Simulation summary

Compound & Method & Remark & Result \\
\hline
gallium nitride covered by amorphous B$_{0.5}$Si$_{0.5}$O$_{0.39}$N$_{0.91}$ & r²SCAN with hybrid band edges & a learned potential made the glass; this method failed a lab check: barrier for electrons & conduction band offset (CBO, B$_{0.5}$Si$_{0.5}$O$_{0.39}$N$_{0.91}$ relative to GaN) 3.279 eV \\
zirconium disilicide on top of germanium(111) & r²SCAN with HSE06 band edges & - & electron Schottky barrier 0.35 eV; hole Schottky barrier 0.30 eV \\